| formula | space group | system | experiment | method | remark | result |
|---|---|---|---|---|---|---|
| tetragonal In₃Sc₅N₈ | P4mm | - | - | MACE-MPA-0+D3(BJ) (machine-learned potential) | - | E_f -1.2 eV/atom |
| ScIrGa | Pnma | - | - | HISS | - | average DOS within approximately ±0.4 eV of the Fermi level 0.387 states/eV per atom |
| Ni3Al8 | C2/m | - | - | r2SCAN | - | average DOS within approximately ±0.4 eV of the Fermi level 0.461 states/eV per atom |
| monoclinic tantalum(IV) chloride (TaCl₄) | C2/m | neutral missing Cl atom (site 1 of 3), 40-atom simulation cell | - | GW (G₀W₀@HSE06) | - | theoretical energy of the lowest unoccupied state relative to the highest occupied state 2.135 eV |
| orthorhombic Zr₇Sc | Immm | - | - | r2SCAN | - | average DOS within approximately ±0.2 eV of the Fermi level 0.656 states/eV per atom |
| monoclinic strontium titanium trioxide (SrTiO₃) | P2₁/m | (010) surface plane, slab thickness = 5.8 Å | bulk SrTiO3 (perovskite): band gap = 3.2 eV (approximate value) | PBEsol | - | theoretical band gap 3.6 eV |
| orthorhombic Fe₂ScGeC | Cmcm | - | - | BLYP | doubtful: it includes the strain energy of another functional's geometry | E_f -0.3 eV/atom |
| TiW3 | Fm-3m | (110) surface, 4.4 Å film | - | r2SCAN+SOC | - | average DOS within approximately ±0.2 eV of the Fermi level 1.117 states/eV per atom |
| monoclinic Cd₂Sr₃P₄ | C2/m | (010) surface plane, slab thickness = 4.3 Å | - | HSEsol | - | electron affinity (EA) 2.4 eV |
| AlB2As3 | P3m1 | neutral As-on-Al antisite, 54-atom cell | - | r2SCAN | - | mean radial displacement of the defect's first coordination shell (positive outward) 0.135 angstrom; displacement d_max of the most displaced host atom 0.277 angstrom |
| tetragonal MoTi₄C₄ | I4/m | (001) surface plane, slab thickness = 4.3 Å | - | r2SCAN | - | average DOS within approximately ±0.2 eV of the Fermi level 0.245 states/eV per atom |
| monoclinic Al₆N₂P₃As | Cm | neutral interstitial Li atom, 36-atom simulation cell | - | r2SCAN | - | displacement d_max of the most displaced host atom 0.201 angstrom |
| tetragonal Cu₄Pt₅Mo | P4/mmm | (101) surface plane, slab thickness = 5.4 Å | - | AM05 | doubtful: it includes the strain energy of another functional's geometry | E_surf 2.4 J m⁻² |
| monoclinic HfY₂MgO₆ | P2₁/c | F incorporated on the O sublattice (site 3 of 3), 1/24 substitution | - | SevenNet-0+D3(BJ) (machine-learned potential) | - | substitutional energy 1.3 eV |
| tetragonal Ru₂LaSi₂N | I4/mmm | (100) surface plane, slab thickness = 10.2 Å | - | r2SCAN+SOC | - | work function 4.2 eV |
| tetragonal ZnLa₂Ca | P4mm | (110) surface plane, slab thickness = 10.3 Å | - | HSE06 | - | average DOS within approximately ±0.2 eV of the Fermi level 0.831 states/eV per atom |
| monoclinic AgPtRu₂ | Cm | neutral Ru-on-Pt antisite defect, 36-atom simulation cell | - | MS1 | - | average DOS within approximately ±0.4 eV of the Fermi level 0.850 states/eV per atom |
| tetragonal PuOI | P4/nmm | - | - | OFR2 | doubtful | average DOS within approximately ±0.2 eV of the Fermi level 1.639 states/eV per atom; electron spin polarization in an energy window around EF 100 % |
| tetragonal ZnSc₂Mg | P4mm | - | - | AM05 | - | average DOS within approximately ±0.2 eV of the Fermi level 1.094 states/eV per atom; avg. Fermi velocity vF 2.839 10⁵ m/s |
| tetragonal Rh₅Y₄Mg | P4/mmm | neutral missing Rh atom (site 1 of 3), 40-atom supercell, elemental reference states | - | MS-PBEl | doubtful: it includes the strain energy of another functional's geometry | ΔEf 1.7 eV |
| tetragonal Ni₂NpGe₂ | I4/mmm | (100) surface plane, slab thickness = 8.0 Å | - | PBEsol+SOC | not the ground state | E_surf 1.3 J m⁻² |
| TiNi4Cu | F-43m | neutral Cu-on-Ni antisite, 24-atom cell | - | PBEsol | - | average DOS within approximately ±0.4 eV of the Fermi level 0.716 states/eV per atom |
| cubic perovskite FeCsF₃ | - | neutral missing Cs atom, 35-atom simulation cell | - | r2SCAN | doubtful: the cells may differ in a second way, such as a distortion that only some of them made, so their differences needn't come from the stated change | average DOS within approximately ±0.4 eV of the Fermi level 0.285 states/eV per atom |
| Ta3C2 | R-3m | (11-20) surface, 7.8 Å film | - | r2SCAN | - | average nearest-neighbor distance 2.109 angstrom; slab thickness between the outermost nuclei 6.211 angstrom; minimum nearest-neighbour distance 2.050 angstrom |